Calculated properties

Formula & Case & Method & Remark & Result \\
\hline
CN overlayer on Rh(100) & 1.16 nm² cell & RPBE//rev-vdW-DF2 & - & average formation energy ΔE$_{form}$ per adsorbed species at 13.8 adsorbates/nm², with gaseous CH$_4$, NH$_3$ and H$_2$ as references 3.80 eV \\
adlayer of hfac on Al/Cu-terminated η2-CuAl(001) (axes b < c < a) & 1.48 nm² cell, hfac: hexafluoroacetylacetonate & RPBE//rev-vdW-DF2 & not checked against measurements; at best metastable in rev-vdW-DF2 & mean formation energy per adsorbate at 0.7 per nm², referenced to H$_2$O(g), CH$_4$(g), HF(g) and H$_2$(g) 9.66 eV; mean formation energy per adsorbate at 2.0 per nm², referenced to H$_2$O(g), CH$_4$(g), HF(g) and H$_2$(g) 10.02 eV \\